Y5Gd3O12 [No. 1] was studied in a search for hops corrected in HSE06 (with a learned potential, which alone relaxed some or all structures) (remark: here with no correction for the supercell's size), where its O vacancy migration barrier along the lowest-energy path (HSE06) equals 0.90 eV.